Simulation summary

formula; case; method; remark; result
the reaction IrH(PF3)4* → Ir(PF3)4* + H* on Ir(111) precovered with 5.0 P per nm²; 1.61 nm² cell; harmonic transition-state theory on RPBE//rev-vdW-DF2; -; "base-10 logarithm of the per-site reverse rate constant in s⁻¹ at 300 °C and unit coverages 3.5; log10 of the reaction probability per gas-surface collision at 300 °C -22.0"
surface reaction RhCl(CO)₂(ads) + B(ads) → Rh(CO)₂(ads) + BCl(ads) on Rh(111); -; harmonic transition-state theory on optB88-vdW//rev-vdW-DF2; "the same calculation in rev-vdW-DF2 missed its lab check on barriers; a ligand is bound by another atom than usual"; base-10 logarithm of the per-site reverse rate constant in s⁻¹ at 300 °C and unit coverages 5.4
HCOOH(ad) → CHOH(ad) + O(ad) on Cp/Ru(0001) (Cp precoverage 1.9 × 10¹⁴ cm⁻²); cell cross-section 1.59 nm^2; harmonic transition-state theory on optB88-vdW//rev-vdW-DF2; "the same calculation in rev-vdW-DF2 missed its lab check on clean surfaces' barriers; an adsorbed state may be short-lived"; base-10 logarithm of the per-site reverse rate constant in s⁻¹ at 300 °C and unit coverages 1.9
H₂O₂* → 2 OH* reaction on the (110) facet of Mo carrying 2.3 EtCp ligands per nm²; cell cross-section 1.75 nm^2; harmonic transition-state theory on rev-vdW-DF2; "this method missed its lab check on clean surfaces' barriers; no saddle, as the path falls straight to the products"; base-10 logarithm of the per-site reverse rate constant in s⁻¹ at 300 °C and unit coverages -32.2
the reaction Si2H6* + Cl* → SiH3SiH2* + HCl* on Si-terminated TaSi2(10-12) precovered with 9.2 Cl per nm²; 1.53 nm² cell; harmonic transition-state theory on optB88-vdW//rev-vdW-DF2; "the same calculation in rev-vdW-DF2 missed its lab check on clean surfaces' barriers; the surface itself rearranges; the layer rearranges into a higher form than its reference, and a lower one may exist; the layer has a lower arrangement that the search missed; the barrier may be too high, as the path starts above the reactants' lowest state; may include a further rebuilding of the surface; the layer is metastable"; base-10 logarithm of the per-site reverse rate constant in s⁻¹ at 300 °C and unit coverages -7.1
the reaction AlH(CH3)2I* + Cu* → AlH(CH3)I* + Cu(CH3)* on Al/Cu-terminated θ-CuAl2(101); -; harmonic transition-state theory on rev-vdW-DF2; "this method missed its lab check on barriers; the barrier may be far too high, as the path may not begin at the reactant's lowest pose; only an estimate, as no saddle converged; further bonds break past the saddle"; base-10 logarithm of the per-site reverse rate constant in s⁻¹ at 300 °C and unit coverages 6.2